Sc4CSb2 (space group I4/mmm, tetragonal), neutral scandium vacancy (V_Sc) (10-fold site), 35-atom cell | r²SCAN | density of states N(E) averaged over approximately E_F ± 0.4 eV 0.647 states/eV per atom
AuK5P2 (11-20) surface (space group R-3m, rhombohedral), 11.1 Å film | PBEsol | mean nearest-neighbour distance 2.903 Å | separation of the film's two opposite outermost atomic planes 9.307 Å | smallest interatomic separation 2.376 Å
ScAlGe (space group C2/m), (100) surface, 4.1 Å film | LDA | density of states N(E) averaged over approximately E_F ± 0.2 eV 0.527 states/eV per atom
NiPt2Cs2Se4 (110) surface (space group Fmmm, orthorhombic), 8.5 Å film | r²SCAN | surface formation energy 0.82 J/m2